Calculated properties

When YFe2Ge2 (I4/mmm) (on the lattice of YPt2Ge2) is calculated with DFT (r2SCAN), the density of states within about 0.2 eV of the Fermi level is 0.754 states/eV per atom, the spin polarisation near the Fermi level is -56.67 % and the largest spin moment on one atom is 2.813 μB.
We ran rMS-RPBEl on trigonal Au$_2$In$_2$Sb (P$\bar{3}$m1) (remark: doubtful: the k-mesh, or the interpolation on it, may be too coarse) and found that its density of states within about 0.2 eV of the Fermi level is 0.383 states/eV per atom.
When La2LuNiAl3Ge2 (Amm2) (+2% uniaxial strain along [010]) is calculated with DFT (r2SCAN), the density of states within about 0.2 eV of the Fermi level is 0.462 states/eV per atom, the energy relative to the unstrained cell is 0.923 meV/atom and the uniaxial stress, positive in tension is 0.903 GPa.
We ran hybrid DFT (HSE06) on Fe₂PtNiN (#123) (at a pressure of 10 GPa) (remark: doubtful: the cells may be in different spin or electronic states, so their differences needn't come from the stated change) and found that its density of states within about 0.2 eV of the Fermi level is 0.245 states/eV per atom, its spin polarisation near the Fermi level is -41.52 %, its shear modulus (Hill average) is 105.9 GPa, its Young's modulus (Hill average) is 275.1 GPa, its elastic constant C11 is 392.4 GPa and its elastic constant C12 is 137.8 GPa.
We ran r2SCAN+SOC on cubic Sc$_4$TiTe$_3$ (Pm$\bar{3}$m) and found that its density of states within about 0.2 eV of the Fermi level is 1.043 states/eV per atom and its largest orbital moment on one atom, in size is 0.040 μB.
We ran hybrid DFT (HSE06) on tetragonal Mg$_4$LaAl$_3$ (P4/mmm) (under biaxial strain of -1% in the (100) plane) and found that its density of states within about 0.2 eV of the Fermi level is 0.323 states/eV per atom, its energy relative to the unstrained cell is 1.125 meV/atom and its mean in-plane stress, positive in tension is -0.813 GPa.
We ran DFT-LDA on orthorhombic Ir$_4$AgCu (Amm2) (uniaxial [010] strain of +1.2%) and found that its density of states within about 0.2 eV of the Fermi level is 1.295 states/eV per atom.
When HfZr3Sb2P2 (P3m1) (-0.5% biaxial strain in the (10-10) plane) is calculated with DFT (PBEsol), the density of states within about 0.2 eV of the Fermi level is 0.232 states/eV per atom, the energy relative to the unstrained cell is 0.642 meV/atom and the mean in-plane stress, positive in tension is -1.064 GPa.
When orthorhombic Pt$_2$Pd$_3$Ni$_3$ (Pmmm) is calculated with DFT (PBEsol), the density of states within about 0.2 eV of the Fermi level is 1.576 states/eV per atom, the spin polarisation near the Fermi level is -50.52 %, the shear modulus (Hill average) is 84.99 GPa, the Young's modulus (Hill average) is 226.7 GPa, the largest spin moment on one atom is 0.751 μB and the Poisson's ratio (Hill average) is 0.334.
When monoclinic Sr$_2$Co$_2$CP$_2$ (C2/m) is calculated with DFT (r2SCAN), the density of states within about 0.2 eV of the Fermi level is 0.659 states/eV per atom.
When rhombohedral Y$_4$P$_3$ (R$\bar{3}$m) (pressurized to 4 GPa) is calculated with DFT (r2SCAN), the density of states within about 0.2 eV of the Fermi level is 0.328 states/eV per atom.
We ran DFT (r2SCAN) on orthorhombic TaRu (Cmcm) and found that its density of states within about 0.2 eV of the Fermi level is 0.602 states/eV per atom and its mean Fermi velocity is 4.251 10⁵ m/s.
When La3YIn4 (P4/mmm) (+3% uniaxial strain along [100]) is calculated with DFT (r2SCAN), the density of states within about 0.2 eV of the Fermi level is 0.495 states/eV per atom, the energy relative to the unstrained cell is 2.059 meV/atom and the uniaxial stress, positive in tension is 0.563 GPa.
When Zr5TeS3 (Cm) is calculated with SCAN+rVV10, the density of states within about 0.2 eV of the Fermi level is 0.616 states/eV per atom.
We ran DFT-LDA on SnBiTe3 (P21/m) (remark: doubtful) and found that its density of states within about 0.2 eV of the Fermi level is 0.523 states/eV per atom.
When cubic nickel germanide (P2$_1$3) (uniaxial [111] strain of -2%) is calculated with OFR2 (remark: doubtful: the average over energy may be far from the value at the Fermi level itself, and can even change the other way), the density of states within about 0.2 eV of the Fermi level is 0.412 states/eV per atom.
When hexagonal MgTa$_4$InC$_2$ (P$\bar{6}$m2) is calculated with DFT (PBEsol), the density of states within about 0.2 eV of the Fermi level is 0.408 states/eV per atom.
We ran TM on tetragonal LaPtPO (P4/nmm) (lattice fixed to that of LaPtAsO) and found that its density of states within about 0.2 eV of the Fermi level is 0.323 states/eV per atom.
When Pd3Si4 (C2/m) (-1% biaxial strain in the (001) plane) is calculated with N12, the density of states within about 0.2 eV of the Fermi level is 0.335 states/eV per atom.
We ran AM05 on orthorhombic RuRhNiIr (Cmm2) and found that its density of states within about 0.2 eV of the Fermi level is 1.719 states/eV per atom and its mean Fermi velocity is 2.984 10⁵ m/s.
We ran rev-vdW-DF2 on monoclinic W$_3$Se$_4$Te$_2$ (Cm) (pressurized to 4.5 GPa) and found that its density of states within about 0.2 eV of the Fermi level is 0.439 states/eV per atom.
When tetragonal SrCuO$_2$ (-3.6% biaxial (100) strain at constant perpendicular cell length) is calculated with WC, the density of states within about 0.2 eV of the Fermi level is 0.173 states/eV per atom and the mean Fermi velocity is 6.863 10⁵ m/s.
We ran SCAN on TiPt3SiGe (P-6m2) and found that its density of states within about 0.2 eV of the Fermi level is 0.481 states/eV per atom, its spin polarisation near the Fermi level is 27.02 % and its largest spin moment on one atom is 0.530 μB.
When cubic PuRu$_3$C (Pm$\bar{3}$m) is calculated with DFT (r2SCAN), the density of states within about 0.2 eV of the Fermi level is 0.512 states/eV per atom, the spin polarisation near the Fermi level is 26.01 % and the largest spin moment on one atom is 4.417 μB.